Calculated properties

[HSE06+SOC] beta-ZrNI: intrinsic carrier concentration at 600 K = 2.9e+15 cm^-3, intrinsic carrier concentration at 900 K = 1.6e+17 cm^-3
[HSE06+SOC] ordered Sc2Se2.5S0.5 [C2/m, No. 12]: intrinsic carrier concentration at 300 K = 8.3e+15 cm^-3, intrinsic carrier concentration at 600 K = 1.2e+18 cm^-3, intrinsic carrier concentration at 900 K = 8.2e+18 cm^-3
[r²SCAN+SOC] BaAgAuGeSe4 [C2] (remark: The undoped crystal's own electrons and holes change the coefficient by 10 μV/K or more up to 10¹⁸ per cm³ at 600 K and up to 10¹⁹ at 900 K, and the second set's often at heavier doping and lower temperature too. Those values hang on the gap, and on giving electrons and holes the same relaxation time. r2SCAN usually makes a gap too narrow. HSE06 gives these bands a gap of 0.81 eV): intrinsic carrier concentration at 300 K = 5.3e+15 cm^-3, intrinsic carrier concentration at 600 K = 6.2e+17 cm^-3, intrinsic carrier concentration at 900 K = 4.2e+18 cm^-3
[r²SCAN+SOC] Bi2SeS2 [Immm] (remark: The undoped crystal's own electrons and holes change the coefficient by 10 μV/K or more up to 10¹⁹ per cm³ at 600 K and up to 10²⁰ at 900 K, and the second set's often at heavier doping and lower temperature too. Those values, of which some even have their sign reversed, hang on the gap, and on giving electrons and holes the same relaxation time. r2SCAN usually makes a gap too narrow. HSE06 gives these bands a gap of 0.41 eV): intrinsic carrier concentration at 300 K = 1.9e+16 cm^-3, intrinsic carrier concentration at 600 K = 1.9e+18 cm^-3, intrinsic carrier concentration at 900 K = 1.3e+19 cm^-3
[r²SCAN+SOC] Cu2TiS3 [C2/m, No. 12] (remark: The undoped crystal's own electrons and holes change the coefficient by 10 μV/K or more up to 10¹⁹ per cm³ at 600 K and up to 10²⁰ at 900 K, and the second set's often at heavier doping and lower temperature too. Those values hang on the gap, and on giving electrons and holes the same relaxation time. r2SCAN usually makes a gap too narrow. HSE06 gives these bands a gap of 1.03 eV): intrinsic carrier concentration at 300 K = 3.1e+16 cm^-3, intrinsic carrier concentration at 600 K = 5.4e+18 cm^-3, intrinsic carrier concentration at 900 K = 3.9e+19 cm^-3
[r²SCAN+SOC] Ba2MgGa2P4 [C2/m, No. 12] (remark: The undoped crystal's own electrons and holes change the coefficient by 10 μV/K or more up to 10¹⁹ per cm³ at 600 K and up to 10²⁰ at 900 K, and the second set's often at heavier doping and lower temperature too. Those values, of which some even have their sign reversed, hang on the gap, and on giving electrons and holes the same relaxation time. r2SCAN usually makes a gap too narrow. HSE06 gives these bands a gap of 0.91 eV): intrinsic carrier concentration at 300 K = 1.5e+15 cm^-3, intrinsic carrier concentration at 600 K = 9.1e+17 cm^-3, intrinsic carrier concentration at 900 K = 9.8e+18 cm^-3
[HSE06+SOC] PtSe2 [R-3m, No. 166]: intrinsic carrier concentration at 300 K = 5e+15 cm^-3, intrinsic carrier concentration at 600 K = 1.3e+18 cm^-3, intrinsic carrier concentration at 900 K = 1.1e+19 cm^-3
[r²SCAN+SOC] SrY2S4 [Cmcm, No. 63]: intrinsic carrier concentration at 900 K = 2.9e+15 cm^-3
[r²SCAN+SOC] SmMgGa [P-62m, No. 189] (remark: The undoped crystal's own electrons and holes change the coefficient by 10 μV/K or more up to 10²⁰ per cm³ at 300 K, up to 10²¹ at 600 K and up to 10²¹ at 900 K, and the second set's often at heavier doping and lower temperature too. Those values, of which some even have their sign reversed, hang on the overlap, and on giving electrons and holes the same relaxation time. r2SCAN can close a real gap. In the DFT code and without spin-orbit coupling, HSE06 gives these bands no gap): intrinsic carrier concentration at 300 K = 1.6e+20 cm^-3, intrinsic carrier concentration at 600 K = 2.3e+20 cm^-3, intrinsic carrier concentration at 900 K = 3.7e+20 cm^-3
[r²SCAN+SOC] α-Mg3Bi2 (remark: The undoped crystal's own electrons and holes change the coefficient by 10 μV/K or more up to 10²⁰ per cm³ at 300 K, up to 10²⁰ at 600 K and up to 10²⁰ at 900 K, and the second set's often at heavier doping and lower temperature too. Those values, of which some even have their sign reversed, hang on the overlap, and on giving electrons and holes the same relaxation time. r2SCAN can close a real gap. HSE06 gives these bands no gap): intrinsic carrier concentration at 300 K = 6e+19 cm^-3, intrinsic carrier concentration at 600 K = 8.6e+19 cm^-3, intrinsic carrier concentration at 900 K = 1.3e+20 cm^-3
[r²SCAN+SOC] GeAs4Se7 [P-3m1, No. 164] (remark: The undoped crystal's own electrons and holes change the coefficient by 10 μV/K or more up to 10¹⁹ per cm³ at 600 K and up to 10²⁰ at 900 K, and the second set's often at heavier doping and lower temperature too. Those values, of which some even have their sign reversed, hang on the gap, and on giving electrons and holes the same relaxation time. r2SCAN usually makes a gap too narrow. HSE06 gives these bands a gap of 0.66 eV): intrinsic carrier concentration at 300 K = 2.5e+15 cm^-3, intrinsic carrier concentration at 600 K = 8.2e+17 cm^-3, intrinsic carrier concentration at 900 K = 7.9e+18 cm^-3
[r²SCAN+SOC] LaCuSn [P63/mmc] (remark: The undoped crystal's own electrons and holes change the coefficient by 10 μV/K or more up to 10²⁰ per cm³ at 300 K, up to 10²¹ at 600 K and up to 10²¹ at 900 K, and the second set's often at heavier doping and lower temperature too. Those values, of which some even have their sign reversed, hang on the overlap, and on giving electrons and holes the same relaxation time. r2SCAN can close a real gap. HSE06 gives these bands no gap): intrinsic carrier concentration at 300 K = 4.5e+20 cm^-3, intrinsic carrier concentration at 600 K = 5.1e+20 cm^-3, intrinsic carrier concentration at 900 K = 6.3e+20 cm^-3
[r²SCAN+SOC] LaPdP [P6_3/mmc, No. 194] (remark: The undoped crystal's own electrons and holes change the coefficient by 10 μV/K or more up to 10²⁰ per cm³ at 300 K, up to 10²¹ at 600 K and up to 10²¹ at 900 K, and the second set's often at heavier doping and lower temperature too. Those values, of which some even have their sign reversed, hang on the overlap, and on giving electrons and holes the same relaxation time. r2SCAN can close a real gap. HSE06 gives these bands no gap): intrinsic carrier concentration at 300 K = 5e+20 cm^-3, intrinsic carrier concentration at 600 K = 5.6e+20 cm^-3, intrinsic carrier concentration at 900 K = 6.7e+20 cm^-3
[HSE06+SOC] BaAg2SiTe2Se2 [C2, No. 5]: intrinsic carrier concentration at 600 K = 2.2e+15 cm^-3, intrinsic carrier concentration at 900 K = 8.6e+16 cm^-3
[r²SCAN+SOC] CuGeIrS4 [Imma, No. 74] (remark: The undoped crystal's own electrons and holes change the coefficient by 10 μV/K or more up to 10¹⁹ per cm³ at 900 K, and the second set's often at heavier doping and lower temperature too. Those values, of which some even have their sign reversed, hang on the gap, and on giving electrons and holes the same relaxation time. r2SCAN usually makes a gap too narrow. HSE06 gives these bands a gap of 1.37 eV): intrinsic carrier concentration at 600 K = 4.5e+16 cm^-3, intrinsic carrier concentration at 900 K = 1.3e+18 cm^-3
[HSE06+SOC] Ag3SbS4 [I-42m]: intrinsic carrier concentration at 600 K = 4.6e+14 cm^-3, intrinsic carrier concentration at 900 K = 4.5e+16 cm^-3
[HSE06+SOC] Ca3SbAs [Pmmn, No. 59]: intrinsic carrier concentration at 600 K = 4.2e+14 cm^-3, intrinsic carrier concentration at 900 K = 5.1e+16 cm^-3
[r²SCAN+SOC] Ca2Bi2O7 [Imma, No. 74] (remark: The undoped crystal's own electrons and holes change the coefficient by 10 μV/K or more up to 10¹⁹ per cm³ at 900 K, and the second set's often at heavier doping and lower temperature too. Those values, of which some even have their sign reversed, hang on the gap, and on giving electrons and holes the same relaxation time. r2SCAN usually makes a gap too narrow. HSE06 gives these bands a gap of 1.93 eV): intrinsic carrier concentration at 600 K = 6.2e+15 cm^-3, intrinsic carrier concentration at 900 K = 3.3e+17 cm^-3
[HSE06+SOC] ZnCo2Se4 [Fd-3m, No. 227]: intrinsic carrier concentration at 600 K = 3e+16 cm^-3, intrinsic carrier concentration at 900 K = 1.1e+18 cm^-3
[r²SCAN+SOC] B1 DyAs (remark: The undoped crystal's own electrons and holes change the coefficient by 10 μV/K or more up to 10²⁰ per cm³ at 300 K, up to 10²¹ at 600 K and up to 10²¹ at 900 K, and the second set's often at heavier doping and lower temperature too. Those values, of which some even have their sign reversed, hang on the overlap, and on giving electrons and holes the same relaxation time. r2SCAN can close a real gap. In the DFT code and without spin-orbit coupling, HSE06 gives these bands no gap): intrinsic carrier concentration at 300 K = 3.2e+20 cm^-3, intrinsic carrier concentration at 600 K = 3.4e+20 cm^-3, intrinsic carrier concentration at 900 K = 3.7e+20 cm^-3
[HSE06+SOC] Ba2ZnBiSb [Cmc2_1, No. 36]: intrinsic carrier concentration at 300 K = 1.5e+16 cm^-3, intrinsic carrier concentration at 600 K = 6.6e+17 cm^-3, intrinsic carrier concentration at 900 K = 3.9e+18 cm^-3
[r²SCAN+SOC] Sc2Te3 [P2_1/m, No. 11] (remark: The undoped crystal's own electrons and holes change the coefficient by 10 μV/K or more up to 10¹⁸ per cm³ at 300 K, up to 10¹⁹ at 600 K and up to 10²⁰ at 900 K, and the second set's often at heavier doping and lower temperature too. Those values hang on the gap, and on giving electrons and holes the same relaxation time. r2SCAN usually makes a gap too narrow. HSE06 gives these bands a gap of 0.56 eV): intrinsic carrier concentration at 300 K = 2.5e+17 cm^-3, intrinsic carrier concentration at 600 K = 7.2e+18 cm^-3, intrinsic carrier concentration at 900 K = 3e+19 cm^-3
[r²SCAN+SOC] In3VO7 [Cmcm, No. 63]: intrinsic carrier concentration at 900 K = 1.4e+16 cm^-3
[r²SCAN+SOC] BaCuTeF [P4/nmm] (remark: The undoped crystal's own electrons and holes change the coefficient by 10 μV/K or more up to 10¹⁸ per cm³ at 900 K, and the second set's often at heavier doping and lower temperature too. Those values hang on the gap, and on giving electrons and holes the same relaxation time. r2SCAN usually makes a gap too narrow. HSE06 gives these bands a gap of 1.72 eV): intrinsic carrier concentration at 600 K = 1.4e+15 cm^-3, intrinsic carrier concentration at 900 K = 8.6e+16 cm^-3
[r²SCAN+SOC] Ba2Ag2TeSF2 [P4mm, No. 99]: intrinsic carrier concentration at 900 K = 2.2e+15 cm^-3
[r²SCAN+SOC] IrSbSe [Pca2_1, No. 29] (remark: The undoped crystal's own electrons and holes change the coefficient by 10 μV/K or more up to 10¹⁸ per cm³ at 900 K, and the second set's often at heavier doping and lower temperature too. Those values hang on the gap, and on giving electrons and holes the same relaxation time. r2SCAN usually makes a gap too narrow. HSE06 gives these bands a gap of 1.55 eV): intrinsic carrier concentration at 600 K = 2.7e+15 cm^-3, intrinsic carrier concentration at 900 K = 2.2e+17 cm^-3
[r²SCAN+SOC] VAs2 [C2/m] (remark: The undoped crystal's own electrons and holes change the coefficient by 10 μV/K or more up to 10²¹ per cm³ at 300 K, up to 10²¹ at 600 K and up to 10²¹ at 900 K, and the second set's often at heavier doping and lower temperature too. Those values, of which some even have their sign reversed, hang on the overlap, and on giving electrons and holes the same relaxation time. r2SCAN can close a real gap. HSE06 gives these bands no gap): intrinsic carrier concentration at 300 K = 2.4e+20 cm^-3, intrinsic carrier concentration at 600 K = 3.6e+20 cm^-3, intrinsic carrier concentration at 900 K = 5.4e+20 cm^-3
[r²SCAN+SOC] Ba6BiP3 [P2_1/m, No. 11] (remark: The undoped crystal's own electrons and holes change the coefficient by 10 μV/K or more up to 10¹⁸ per cm³ at 600 K and up to 10¹⁹ at 900 K, and the second set's often at heavier doping and lower temperature too. Those values hang on the gap, and on giving electrons and holes the same relaxation time. r2SCAN usually makes a gap too narrow. HSE06 gives these bands a gap of 0.78 eV): intrinsic carrier concentration at 300 K = 3.9e+14 cm^-3, intrinsic carrier concentration at 600 K = 4.1e+17 cm^-3, intrinsic carrier concentration at 900 K = 5.7e+18 cm^-3
[r²SCAN+SOC] CdZnSeS [R3m, No. 160] (remark: The undoped crystal's own electrons and holes change the coefficient by 10 μV/K or more up to 10¹⁸ per cm³ at 900 K, and the second set's often at heavier doping and lower temperature too. Those values hang on the gap, and on giving electrons and holes the same relaxation time. r2SCAN usually makes a gap too narrow. HSE06 gives these bands a gap of 1.49 eV): intrinsic carrier concentration at 600 K = 1e+15 cm^-3, intrinsic carrier concentration at 900 K = 5.5e+16 cm^-3
[r²SCAN+SOC] Mg2SnSiAs4 [I-4, No. 82]: intrinsic carrier concentration at 900 K = 5.4e+15 cm^-3
[r²SCAN+SOC] cinnabar-type HgSe [P3_221, No. 154] (remark: The undoped crystal's own electrons and holes change the coefficient by 10 μV/K or more up to 10¹⁸ per cm³ at 900 K, and the second set's often at heavier doping and lower temperature too. Those values hang on the gap, and on giving electrons and holes the same relaxation time. r2SCAN usually makes a gap too narrow. HSE06 gives these bands a gap of 1.40 eV): intrinsic carrier concentration at 600 K = 4.9e+15 cm^-3, intrinsic carrier concentration at 900 K = 2.3e+17 cm^-3